Calculated properties

Q: What does HSE give for the (11-20) surface of LiBaBi [P63/mmc] (5.0 Å film)?
A: The electron affinity is 2.07 eV.

Task: estimate the r²SCAN result for Sb substituting for Cr in Cr2B [I4/mcm] (1 in 16).
Answer: density of states N(E) averaged over approximately E_F ± 0.4 eV 0.732 states/eV per atom

Q: What does r²SCAN give for a neutral Sr-site vacancy (V_{Sr}) in strontium iron aluminum oxide Sr2FeAlO6 [P4/mmm] (40-atom supercell, referenced to the pure elements) (remark: doubtful: it includes the strain energy of another functional's geometry)?
A: The defect formation energy is 9.68 eV.

Task: estimate the HISS result for lanthanum monogermanide [Cmcm].
Answer: density of states N(E) averaged over approximately E_F ± 0.2 eV 0.525 states/eV per atom

Q: What does GGA-PBEsol give for Al-site Pb (Pb_{Al}) (next to 7 Al, 3 Ir and 1 Ti) in intermetallic TiIr2Al8 [Immm] (with 4.17% lead) (remark: doubtful: the average over energy may be far from the value at the Fermi level itself, and can even change the other way)?
A: The density of states N(E) averaged over approximately E_F ± 0.4 eV is 0.304 states/eV per atom.

Task: estimate the BEEF-vdW result for neutral Zr on the I site (Zr_{I}) (3-fold site) in Zr6BI12 [R-3] (38-atom supercell, referenced to the pure elements) (remark: doubtful: it includes the strain energy of another functional's geometry).
Answer: defect formation energy 4.84 eV

Q: What does HISS give for Ir8SiO15 [P1] (dopants far apart)?
A: The density of states N(E) averaged over approximately E_F ± 0.4 eV is 0.363 states/eV per atom.

Task: estimate the r²SCAN result for Be2Re [P63/mmc].
Answer: average volume per atom 9.7 Å3/atom

Task: estimate the HISS result for the (0001) surface of Co3Pd [P63/mmc] (8.2 Å film).
Answer: density of states N(E) averaged over approximately E_F ± 0.2 eV 0.227 states/eV per atom

Task: estimate the GGA-PBEsol result for Ru-site Ag (Ag_{Ru}) in intermetallic Mn4RuCo3 [Pmmm] (substitution level 1/4).
Answer: substitution energy 1.61 eV

Task: estimate the r²SCAN result for the (110) facet of intermetallic InGaBi2 [I-42d] (d_slab = 4.6 Å).
Answer: surface energy 0.30 J/m^2

Q: What does PBEsol+SOC give for In-site Cr (Cr_{In}) in CuAu-ordered copper indium disulfide [P-4m2] (substitution level 1/8)?
A: The cell spin magnetic moment is 2.936 Bohr magnetons, the maximum local spin moment is 3.012 Bohr magnetons and the largest magnitude of the atomic orbital moment μ_L is 0.036 Bohr magnetons.